First-principles data

Crystal; Space group; System; Method; Remark; Principal ⁹¹Zr hyperfine value (smallest in size) [MHz]; Principal ⁹¹Zr hyperfine value (middle in size) [MHz]; Principal ⁹¹Zr hyperfine value (largest in size) [MHz]
monoclinic ZrO2; P21/c; interstitial C, charge -1, spin 1/2, about C1 symmetry, nucleus: Zr with 7 O at 2.13 to 2.33 Å and 1 C at 2.19 Å, 2.19 Å from the atom with the most spin; HSE06; "this charge is never the stable one; the isotropic part is numerically unsure by about 3 MHz; the isotropic part lacks core polarization"; -5.07; -5.77; -15.6